Crystal, System, Functional, Remark, Formation energy per metal atom (reference: bulk metal) [eV], Binding energy per atom relative to free atoms (positive = bound) [eV]
"a 4-atom Re cluster on Si(111), with one CH3 on each top Si atom", "lowest form found, unreacted with the surface", r2SCAN+rVV10, this method missed its lab check; may include a change of the surface itself, 4.69, 3.27